Simulation summary

GeNb4Te4 [Pbam] was studied in r²SCAN+rVV10, where its mean Bader charge (Ge) equals -1.09 e, its mean Bader charge (Nb) equals 0.99 e and its mean Bader charge (Te) equals -0.72 e.
Within r²SCAN+rVV10, K3YAc2Se6 (potassium yttrium actinium selenide) [No. 12] is found to have a mean Bader charge (K) of 0.80 e, a mean Bader charge (Y) of 1.99 e, a mean Bader charge (Ac) of 1.99 e and a mean Bader charge (Se) of -1.40 e.
Within r²SCAN, DyCuAs2 (dysprosium copper arsenide) [No. 129] is found to have a mean Bader charge (Dy) of 1.66 e, a mean Bader charge (Cu) of 0.11 e and a mean Bader charge (As) of -0.89 e.
Within r²SCAN, Sr2Zn4SnSi3 (strontium zinc tin silicide) [No. 115] is found to have a mean Bader charge (Sr) of 1.38 e, a mean Bader charge (Zn) of -0.02 e, a mean Bader charge (Sn) of -0.28 e and a mean Bader charge (Si) of -0.80 e.
Within r²SCAN, intermetallic YAgAu2Ga2 [No. 164] is found to have a mean Bader charge (Y) of 1.81 e, a mean Bader charge (Ag) of -0.02 e, a mean Bader charge (Au) of -1.19 e and a mean Bader charge (Ga) of 0.29 e.
Na2Ni3Cl8 [R-3m] was studied in r²SCAN+U, where its mean Bader charge (Na) equals 0.89 e, its mean Bader charge (Ni) equals 1.19 e and its mean Bader charge (Cl) equals -0.67 e.
Within r²SCAN, PrP5O14 [No. 14] is found to have a mean Bader charge (Pr) of 2.47 e, a mean Bader charge (P) of 3.88 e and a mean Bader charge (O) of -1.56 e.
Within r²SCAN, intermetallic La12Co6Sn [No. 204] is found to have a mean Bader charge (La) of 0.88 e, a mean Bader charge (Co) of -1.34 e and a mean Bader charge (Sn) of -1.90 e.
Within r²SCAN+rVV10, NaCaAs [F-43m] is found to have a mean Bader charge (Na) of 0.78 e, a mean Bader charge (Ca) of 1.40 e and a mean Bader charge (As) of -2.19 e.
Tl2OsO2F4 [No. 12] was studied in r²SCAN, where its mean Bader charge (Tl) equals 0.92 e, its mean Bader charge (Os) equals 2.66 e, its mean Bader charge (O) equals -0.85 e and its mean Bader charge (F) equals -0.70 e.
Within r²SCAN, monopotassium phosphate (KH2PO4) [No. 13] is found to have a mean Bader charge (K) of 0.90 e, a mean Bader charge (H) of 0.66 e, a mean Bader charge (P) of 3.85 e and a mean Bader charge (O) of -1.51 e.
Within r²SCAN, Na6Ge2S7 [C2/c] is found to have a mean Bader charge (Na) of 0.87 e, a mean Bader charge (Ge) of 1.43 e and a mean Bader charge (S) of -1.15 e.
LaAc3S6 (lanthanum actinium sulfide) [No. 148] was studied in r²SCAN+rVV10, where its mean Bader charge (La) equals 1.94 e, its mean Bader charge (Ac) equals 2.11 e and its mean Bader charge (S) equals -1.38 e.
Within r²SCAN, Ca3Ni6RuB2 (calcium nickel ruthenium boride) [No. 166] is found to have a mean Bader charge (Ca) of 1.28 e, a mean Bader charge (Ni) of -0.37 e, a mean Bader charge (Ru) of -0.98 e and a mean Bader charge (B) of -0.31 e.
Rb2HgF4 (rubidium mercury fluoride) [No. 139] was studied in r²SCAN, where its mean Bader charge (Rb) equals 0.91 e, its mean Bader charge (Hg) equals 1.28 e and its mean Bader charge (F) equals -0.78 e.
CsAgPS3 [No. 12] was studied in r²SCAN+rVV10, where its mean Bader charge (Cs) equals 0.82 e, its mean Bader charge (Ag) equals 0.33 e, its mean Bader charge (P) equals 1.33 e and its mean Bader charge (S) equals -0.83 e.